1. the Σ19 (331)[1-10] symmetric tilt grain boundary in fcc Ir, pulled along its normal at 0 K with the lateral lattice held, 28-site bicrystal 2.7 Å across at its narrowest with boundaries 13 Å apart, 450 eV cutoff, strain counted from the clean bicrystal's length: r2SCAN length of the most elongated Ir–Ir bond at the maximum stress 3.38 angstrom, largest pore radius at the highest stress, measured to nuclear positions 2.2 angstrom, greatest lateral slip between neighboring atoms at the critical strain (peak stress) 0.4 angstrom